Calculated properties

Within B2GP-PLYP-D3(BJ)//ωB97X-D3(BJ), Cl atom loss from gaseous MoCl5(NiPr2) to form MoCl4(NiPr2) (remark: not checked against measurements; spin-contaminated) is found to have a bond dissociation energy at 0 K of 0.95 eV.
Within HISS, the F_{i}-Ca_{Hf} complex in monoclinic HfO2 (total magnetic moment 1 μB for q = -2 and 0 μB for q = -3, metastable configuration at q = -2) (remark: one charge is never the lowest (negative U); the host also self-traps holes; such values missed their lab check) is found to have a vertical emission energy if radiative (hole capture at charge -3) of 0.73 eV and a vertical photoionization energy (hole release from charge -2) of 4.21 eV.
the reaction CNH* → NH* + C* on Al-terminated Ni2Al3(10-11) was studied in harmonic transition-state theory on r2SCAN+rVV10//rev-vdW-DF2 (remark: the same calculation in rev-vdW-DF2 missed its lab check on barriers), where its log10 of the forward rate constant in s⁻¹ (200 °C) equals 1.5, its log10 of the forward rate constant in s⁻¹ (300 °C) equals 3.5, its log10 of the forward rate constant in s⁻¹ (400 °C) equals 5.0 and its log10 of the backward rate constant in s⁻¹ (300 °C, per site at unit coverages) equals -12.2.
Within HSE06, C_{La} in hexagonal La2O3 (space group P-3m1) (total magnetic moment 2 μB for q = -3 and 1 μB for q = -4) (remark: the same atoms are lower as another defect; such values missed their lab check) is found to have a relaxation energy (charge -3, from the geometry of charge -4) of 1.04 eV, a Huang Rhys factor (charge -3, from the geometry of charge -4) of 37, an effective phonon energy (charge -3, along the -3/-4 configuration coordinate) of 23 meV, a relaxation energy (charge -4, from the geometry of charge -3) of 1.02 eV, a Huang Rhys factor (charge -4, from the geometry of charge -3) of 34 and an effective phonon energy (charge -4, along the -3/-4 configuration coordinate) of 25 meV.
one F atom replacing one O atom in amorphous In-Ga-Zn oxide (In:Ga:Zn atomic ratio 4:1:1) (O site originally coordinated by four In atoms at 2.05, 2.18, 2.26 and 2.46 Å) was studied in r2SCAN (remark: a learned potential made the glass; not checked against measurements; one site in one model), where its reaction energy of filling the O vacancy (negative if favourable) (from ½F2, charge +2 when empty and +1 when filled, Fermi level at the conduction band minimum) equals -3.37 eV.
Within HSE06 on r2SCAN geometries, substitutional Si on the P site at the P-core 30° Shockley partial in GaP (space group F-43m) (Burgers vector 1/6⟨112⟩, line along ⟨110⟩, glide plane (111), core structure: glide set, with its core atoms paired along the line, one defect per 15.4 Å of line) (remark: the same calculation in r2SCAN missed its lab check in Si; includes the potential of a charged line, which depends on the cell) is found to have a binding energy to the dislocation (positive if they attract, Fermi level 0.36 eV above the valence band) of 0.86 eV and a binding energy to the dislocation (positive if they attract, Fermi level 1.34 eV above the valence band) of 0.86 eV.
Within PBEsol on HSE06 geometries, interstitial K in α-quartz SiO2 (space group P3221) (charge 0, spin 1/2, about C1 symmetry, nucleus: O with 2 Si at 1.59 to 1.72 Å and 1 K at 2.46 Å, 1.72 Å from the atom with the most spin) (remark: this charge is never the stable one) is found to have an isotropic ¹⁷O hyperfine coupling a of -29.6 MHz, an axial ¹⁷O hyperfine coupling b (A∥ = a + 2b) of -2.42 MHz, a quadrupole coupling eQVzz/h of ¹⁷O of -5.60 MHz and a net spin on the atom (in its Voronoi cell) of 0.022 electrons.
Within PBEsol on HSE06 geometries, the Si_{In}-Mg_{In} complex in c-In2O3 (S = 1/2 center of charge +1 and roughly C1 symmetry, on one In site coordinated by 6 O at 2.18 Å on average and another by 6 O at 2.19 Å on average) (remark: a lower, rearranged state exists) is found to have a net spin on all the In atoms of -0.01 electrons, a net spin on all the Mg atoms of 0.00 electrons, a net spin on all the O atoms of 1.02 electrons and a net spin on all the Si atoms of 0.00 electrons.
An In atom (bonded to 5 O at 2.08 to 2.17 Å; 5.2 Å from the defect's centre; 1.2 Å into the amorphous InGaZnO4 from the interface) at an O vacancy with added H (charge +3; 2.4 Å into the amorphous InGaZnO4 from the interface) in a stack of amorphous SiO2 on amorphous InGaZnO4 (model 2) was studied in PBEsol ΔSCF on HSE06 geometries (remark: atoms' shifts narrowly missed their lab check; one small model of the interface; includes a wider rearrangement of the stack; an unsure alignment; atoms move off their sites; the passivant doesn't stay bonded at the defect), where its core-level In 3d binding-energy shift (relative to the mean line inside the amorphous InGaZnO4 without the defect) equals 0.43 eV, its initial-state part of the In 3d shift (relative to the mean line inside the amorphous InGaZnO4 without the defect) equals 0.25 eV and its final-state (screening) part of the In 3d shift (relative to the mean line inside the amorphous InGaZnO4 without the defect) equals 0.18 eV.
Ta_{Al} in alpha-Al2O3 (space group R-3c) (charge -3, spin 1/2, about C1 symmetry, nucleus: O with 3 Al at 1.80 to 2.10 Å and 1 Ta at 2.15 Å, 2.15 Å from the atom with the most spin) was studied in r2SCAN on HSE06 geometries (remark: this charge is never the stable one), where its quadrupole coupling eQVzz/h of ¹⁷O equals 2.67 MHz and its net spin on the atom (in its Voronoi cell) equals 0.059 electrons.
Within r2SCAN with semicore states, an O atom (bonded to 4 In at 2.05 to 2.22 Å) in In-Ga-Zn oxide (amorphous, 3:1:1 metal atomic ratio) (quenched sample no. 7, free of defects) (remark: such values missed their lab check; a learned potential made the glass) is found to have a quadrupole coupling C_Q of ¹⁷O of -2.43 MHz.
Within HSE06, the Vac_{Al}-Mg_{Al} complex in wurtzite AlN (space group P6_3mc) (charge -1, spin 3/2, about Cs symmetry, nucleus: N with 2 Al at 1.83 Å and 1 Mg at 2.02 Å, with the most spin) is found to have a principal ¹⁴N hyperfine value (smallest in size) of -1.52 MHz, a principal ¹⁴N hyperfine value (middle in size) of -1.94 MHz, a principal ¹⁴N hyperfine value (largest in size) of 33.7 MHz and a core-polarization part of the isotropic ¹⁴N hyperfine coupling of -12.0 MHz.
Within PBEsol, an ordered alloy with Al on 1 of 8 Ga sites in GaAs (space group F-43m) (neutral Ga7AlAs8 cell of symmetry F-43m, in shear on (111) along [11-2], other stresses relaxed) is found to have a true shear stress (at 21% shear strain) of 4.69 GPa, a true shear stress (at 24.5% shear strain) of 4.92 GPa, a true shear stress (at 28% shear strain) of 5.00 GPa and a true shear stress (at 31.5% shear strain) of 4.87 GPa.
the aqueous cleavage of the Si-O bond of Si(CH3)(OH)2-OSiH3 (a cluster model of a low-k organosilicate) by OH⁻ (4 further explicit waters, etchant at 1 mol/L, associative path) was studied in r2SCAN-D4/SMD//B3LYP-D4 (remark: this method missed its lab check), where its Gibbs energy of the reactant complex relative to the separated reactants (25 °C) equals -19.3 kJ/mol, its Gibbs energy of the first transition state relative to the separated reactants (Si-O forms, 25 °C) equals 46.2 kJ/mol, its Gibbs energy of the intermediate relative to the separated reactants (adduct, 25 °C) equals 26.2 kJ/mol, its Gibbs energy of the second transition state relative to the separated reactants (Si-O breaks, 25 °C) equals 37.5 kJ/mol and its Gibbs energy of the product complex relative to the separated reactants (25 °C) equals -21.5 kJ/mol.
a free pair of neutral tin and tantalum atoms (lowest-energy electronic solution found, head-on encounter, energy as ECM) was studied in scalar-relativistic CCSD(T) (remark: not checked against measurements; lacks spin-orbit coupling, which matters here), where its distance of closest approach (at 100 eV) equals 1.241 Å.
Within LAK with a full core hole on r2SCAN geometries, an O atom (neighbours Ga at 1.86 Å (which has 4 O), Ga at 1.87 Å (5 O), Ga at 2.09 Å (5 O)) in amorphous indium gallium oxide with an atomic In:Ga ratio of 1:5 (pristine structure from quench run 3, 1 eV line broadening, absolute energy scale set by the measured peak of ZnO) (remark: not checked against measurements; a learned potential made the glass) is found to have a peak cross-section of the O K-edge absorption (1st of 3 peaks) of 1.34 Mb, a peak cross-section of the O K-edge absorption (2nd of 3 peaks) of 0.93 Mb and a peak cross-section of the O K-edge absorption (3rd of 3 peaks) of 0.41 Mb.
Within HSE06-D3(BJ)//r2SCAN+rVV10, the etch step (*Ge)GeBr3 + F(g) → *Ge• + GeBr3F(g) (F• breaking the last Ge-Ge back bond; once the site has reacted with 2 Br2) on Ge(100)-(2×1), with one Br on each dimer atom (1.28 nm² cell) (remark: not checked against measurements; includes the strain of a crowded layer) is found to have an adsorption energy before reaction (negative if bound) of -0.72 eV.
Within r2SCAN, an O atom (bonded to 3 Ga; 3.80 Å from the defect) at interstitial H (charge +1; as a hydroxyl; nearest metals Ga at 2.2 Å, Ga at 2.4 Å, Ga at 2.6 Å, Ga at 3.1 Å and Zn at 3.3 Å) in amorphous Ga-Zn oxide (Ga:Zn = 2:1) (remark: such values missed their lab check; a learned potential made the glass) is found to have a quadrupole coupling C_Q of ¹⁷O of 5.90 MHz and a field-gradient asymmetry η of 0.23.
An ordered monolayer of the phosphonic acid C12H27O3P (R-PO(OH)2 → RPO3* + H2, R = dodecyl) on bare Rh(111) (4.6 molecules per nm², 2 per cell) was studied in rev-vdW-DF2 (remark: this kind of calculation missed its lab check; such tilts were far too large), where its mean tilt of the tails from the surface normal equals 38.5 degrees.
Within r2SCAN on HSE06 geometries, the S_{Si}-Pt_{Si} complex in diamond cubic Si (space group Fd-3m) (charge -1, spin 1/2, about Cs symmetry, nucleus: Si with 3 Si at 2.34 to 2.52 Å, 1 S at 2.66 Å and 1 Pt at 2.79 Å, 2.79 Å from the atom with the most spin) (remark: this charge is never the stable one) is found to have a net spin on the atom (in its Voronoi cell) of 0.006 electrons.
the aqueous cleavage of the Si-Si bond of SiH3-SiH3 (a cluster model of silicon) by F⁻ (microsolvated by 4 extra waters, 1 mol/L etchant, associative route) was studied in ωB97M-V/SMD//B3LYP-D4 (remark: this method missed its lab check; rough, as its top isn't a saddle), where its Gibbs energy barrier at 25 °C (largest rise from the reactants or any minimum reached first) equals 82.0 kJ/mol, its log10 of the Eyring rate per bond in s⁻¹ (25 °C, 1 mol/L of etchant) equals -1.6 and its log10 of the second-order Eyring rate constant per bond in L mol⁻¹ s⁻¹ (25 °C, dilute limit) equals -1.6.
Within optB86b-vdW, a bilayer of GaSe-type GaInSe2 (Se-In-Ga-Se from the bottom) on ZrSe2 sliding from AbC AccA to AbC BaaB stacking (sites labeled bottom to top, uppercase for anions and lowercase for cations, strained to the same lattice parameter) (remark: not checked against measurements; sensitive to the choice of valence shells) is found to have an interlayer binding energy (in AbC AccA stacking) of 20.80 meV/Å², a sliding barrier (out of AbC AccA stacking) of 23.20 meV per unit cell, a sliding barrier per area (out of AbC AccA stacking) of 1.830 meV/Å², a sliding barrier (out of AbC BaaB stacking) of 6.32 meV per unit cell and a peak interlayer shear stress (out of AbC AccA stacking) of 350 MPa.
a Si₂Ge≡Ge• centre near the SiO2/relaxed Si0.5Ge0.5(001) interface (1.4 Å into the Si0.5Ge0.5 from interface 1, total charge +1, reaction: Ge-H + H on an anion → bare Ge + H2) was studied in r2SCAN + harmonic transition-state theory (remark: one path at one site in one model; only H's modes are counted; no tunnelling; the same calculation in HSE06 missed its lab check), where its kinetic isotope effect on the reverse rate, hydrogen over deuterium (at 125 °C) equals 2.4 and its kinetic isotope effect on the reverse rate, hydrogen over deuterium (at 400 °C) equals 2.2.
Within r2SCAN, Bi on C's site in ZrC (space group Fm-3m) is found to have a Bader charge of Bi of -0.89 e, a magnetic moment of Bi of 0 μB, a relaxation volume of 24.1 Å³, a shortest Bi-Zr distance of 2.63 Å and a shortest Bi-C distance of 3.37 Å.